At the r2SCAN level, interstitial H in amorphous InGaZnO4 (cooled at 3 K/ps) (charge -1, as a hydroxyl whose O is bonded to Zn at 1.99 Å, Zn at 2.00 Å, In at 2.24 Å, with the next O 1.74 Å from H) (remark: a learned potential made the glass; this method's wavenumbers just missed their lab check) shows a harmonic O-H stretching frequency of 3292 1/cm, a length of the O–H bond of 0.984 angstrom and a Bader charge of H of 0.61 e.